{"formula": "a free-standing (010) film of 12 cation layers cut from polar orthorhombic (Pca21) HfO2", "case": "polar axis c, bare", "xc": "r²SCAN+rVV10", "remark": "not checked against measurements; the k-mesh can miss a band edge", "mean electron affinity χ of the two faces, referenced to the bulk conduction band minimum [eV]": 2.74}
{"formula": "isolated slab with 6 metal-atom layers built from bulk P21/c ZrO2 in the (010) orientation", "case": "with 1 × (3 O replaced by 2 N) on each face per 27 Å² cell", "xc": "r²SCAN+rVV10", "remark": "not checked against measurements; the k-mesh can miss a band edge", "mean electron affinity χ of the two faces, referenced to the bulk conduction band minimum [eV]": 3.93}
{"formula": "Pca2_1 Hf0.5Zr0.5O2 (110) slab in vacuum (8 cation layers)", "case": "polar axis c, Hf and Zr in alternate planes, with 2 × (O replaced by 2 F) on each face per 37 Å² cell", "xc": "r²SCAN+rVV10", "remark": "not checked against measurements; the k-mesh can miss a band edge", "mean electron affinity χ of the two faces, referenced to the bulk conduction band minimum [eV]": 5.06}